With r2SCAN, we obtain for cubic Sc4Rh7Si6 in No. 229 a net magnetization of 0.00 Bohr magnetons per atom.

Calculations on ThSi2-type barium digermanide in No. 141 with r2SCAN yield a net magnetization of 0.00 Bohr magnetons per atom.